Calculated properties

formula	symmetry	case	method	remark	result
GaN5	Cm	-	HSE06	-	mean atomic volume 17.0 Å^3/atom
GeRe2O6	P42/mnm	-	r²SCAN	-	crystallographic density Dx 9.59 g/cc; decomposition energy (negative if stable) 77 meV/atom; atomisation energy per atom 5.63 eV per atom
Ca2Mn3O8	R-3m	temperature: 300	Boltzmann equation in r2SCAN	without scattering by spins	average κL at 300 K (BTE, r2SCAN) 20.49 W/m·K; κ_lat along the lowest-conductivity axis (T = 300 K, r²SCAN) 16.0 W/m·K; r2SCAN Boltzmann-transport lattice thermal conductivity anisotropy (highest/lowest direction) at 300 K 1.42
Rh3Sn2Bi	P-62m	-	r²SCAN	-	ρel-ph (T = 300 K, lowest-resistivity direction) 7.02 uOhm cm; ratio of the largest to the smallest principal resistivity 7.76; phonon contribution to the resistivity at 77 K (Ziman formula, r2SCAN meta-GGA) 3.09 uOhm cm; temperature coefficient of the phonon-limited resistivity at 300 K in r2SCAN 0.351 % per K; r2SCAN Drude scattering time τ at 300 K 19.4 fs; ħω_p (r²SCAN) 3.88 eV
BeTiBO4	Pnma	-	r²SCAN	-	shear modulus μ 96 GPa; Young's modulus E 250 GPa
Cd2In6Sn2AsP9	P1	-	r2SCAN+rVV10	-	crystallographic density Dx 4.88 g/cc; decomposition energy (negative if stable) 4 meV/atom; atomisation energy per atom 3.30 eV per atom
(0 1 0) InGe2P surface	Pmn21	-	r2SCAN+rVV10	-	surface energy γ 0.84 J m-2
HfSnGeS4	Pnma	-	r2SCAN+rVV10	-	E_f -0.99 eV per atom
NdAc3Be4O10	P1	-	r²SCAN	-	E_f -3.32 eV per atom
(01-12) ReRuOsB6 surface	P-3m1	-	r²SCAN	-	E_vac − EF 5.01 eV
LaIr4Sn2GeSb9	P1	temperature: 300	Boltzmann equation in r2SCAN+rVV10	-	average κL at 300 K (BTE, r2SCAN) 3.00 W/m·K; κ_lat along the lowest-conductivity axis (T = 300 K, BTE, r²SCAN) 2.86 W/m·K; r2SCAN Boltzmann-transport lattice thermal conductivity anisotropy (highest/lowest direction) at 300 K 1.10; average phonon linewidth-to-frequency ratio at 300 K from the Boltzmann transport equation with r2SCAN 0.89 %; off-diagonal fraction κOD/κL at 300 K (BTE, r2SCAN) 4.62 %
Bi2TeS2	R3m	carriers: electrons, per-atom: 0.05	r²SCAN	-	superconducting critical temperature Tc with 0.05 added electrons per atom in r2SCAN 1.2 K; anisotropic Tc at a doping of 0.05 electrons per atom (r2SCAN) 1.4 K; r2SCAN electron-phonon coupling constant λ at a doping of 0.05 electrons per atom 0.57; ω_log (r2SCAN, electron doping of 0.05 e/atom) 6.9 meV